formula & symmetry & system & functional & remark & result \\
\hline
GaNaSe$_2$ & Pna2$_1$ & - & r²SCAN+rVV10 & - & smallest principal effective mass of holes 0.66 m0; hole effective mass in the heaviest direction 2.74 m0; depth of the highest opposite-spin valence state below the valence band maximum 0.00 eV; splitting between the top two valence bands at the VBM 0.06 eV \\
Ru$_4$Ti$_8$Cu$_9$Ca$_2$O$_{36}$ & Immm & - & r2SCAN meta-GGA & the magnetic order is undecided & net magnetic moment μ 0.12 μB/atom \\
Cs$_3$K$_2$InC$_3$N$_6$ & P1 & - & r²SCAN+rVV10 & - & net magnetic moment μ 0.00 μB/atom \\
KSr$_4$GdYAlB$_6$O$_{18}$ & P1 & - & r2SCAN meta-GGA & - & crystal density 4.38 g/cm³; energy above the convex hull of competing phases 25 meV atom⁻¹; E$_{coh}$ 6.47 eV/atom \\
RhRu & C2/m & - & r2SCAN meta-GGA & - & heat of formation 0.01 eV/atom \\
Fe$_3$Ti$_2$Sb & P-3m1 & - & GGA-PBEsol & - & average volume per atom 13.0 Å3/atom \\
BiSc$_3$As & Pnma & - & r2SCAN meta-GGA & - & particle flatness (Wulff model) 1.06; dominant facet family's share of the equilibrium crystal shape (ECS) area 26 %; average surface energy of the equilibrium crystal shape 0.89 J m⁻²; formation energy of a 5 nm nanoparticle -0.823 eV/atom \\
Mg$_{27}$BaB$_{48}$ & P-62m & - & GGA-PBEsol & - & net magnetic moment μ 0.00 μB/atom \\
LiGe$_4$Se & P-3m1 & - & r²SCAN+rVV10 & - & average volume per atom 22.1 Å3/atom \\
InPdMo$_4$N$_2$ & P2/m & (001) facet & r2SCAN meta-GGA & - & surface energy σ 0.89 J m⁻² \\
Cu$_8$HfSc$_3$ & P4/mmm & - & r2SCAN meta-GGA & - & heat of formation -0.23 eV/atom \\
Au$_3$Ag$_{20}$Ba$_4$Cs$_2$ & R3m & - & r²SCAN+rVV10 & - & incompressibility 36 GPa \\